DFT results

r2SCAN molecular dynamics run on a-Si3N4 with F and NH after structural rearrangement, recoil ejection of Si from the surface, kick along the outward normal to the Si atom, which has 4 Si-N bonds to the surface and lies 1.73 Å below the highest atom, 1.16 nm² cell at 0 K, one trajectory after a recoil of 18.44 eV (remark: a learned potential made the glass) finished: normal kinetic energy of the Si atom at 4.94 fs = 14.72 eV, normal kinetic energy of the Si atom at 10.74 fs = 10.08 eV, normal kinetic energy of the Si atom at 17.17 fs = 8.90 eV, normal kinetic energy of the Si atom at 22.92 fs = 7.65 eV, normal kinetic energy of the Si atom at 30.52 fs = 5.59 eV, normal kinetic energy of the Si atom at 39.32 fs = 3.52 eV